When the transition state for diffusion of Cl into the Al-terminated θ-CuAl2(001) surface (θ_Cl = 1.4 atoms/nm², between the lowest energy minima in the depth ranges 0–2.15 Å and 2.15–5 Å) is calculated with rev-vdW-DF2, the vibrational frequency of Cl in the fixed host (lower of two modes across the path) is 137 cm⁻¹ and the vibrational frequency of Cl in the fixed host (higher of two modes across the path) is 273 cm⁻¹.
When an additional Cl atom in a-Ru72B28 (single cell, most stable site, neighbours Ru 2.24, 2.27, 2.30, 2.39, 2.68 Å) is calculated with DFT-r2SCAN (remark: a most stable site has a host atom moved to another place, and a lower one may have been missed; a learned potential made the glass), the vibrational frequency of Cl in the fixed host (lowest of three modes) is 263 cm⁻¹, the vibrational frequency of Cl in the fixed host (middle of three modes) is 323 cm⁻¹ and the vibrational frequency of Cl in the fixed host (highest of three modes) is 358 cm⁻¹.
When Cl incorporated interstitially just under the mixed Co–Si termination of CoSi2(110) (Cl in its lowest-energy position at 2.15–4.3 Å depth, 1.2 atoms nm⁻²) is calculated with rev-vdW-DF2 (remark: metastable, as a structure with a displaced host atom lies over 1 eV lower), the vibrational frequency of Cl in the fixed host (lowest of three modes) is 165 cm⁻¹, the vibrational frequency of Cl in the fixed host (middle of three modes) is 324 cm⁻¹ and the vibrational frequency of Cl in the fixed host (highest of three modes) is 391 cm⁻¹.